Calculated properties

Formula & Symmetry & Case & Theory & Theoretical occupied-unoccupied gap [eV] \\
\hline
hexagonal RbAuTe & P63/mmc & - & HSE03 & 0.000 \\
monoclinic In4AsSb3 & Pm & neutral arsenic-site vacancy (VAs), 32-atom supercell & GGA-PBEsol & 0.000 \\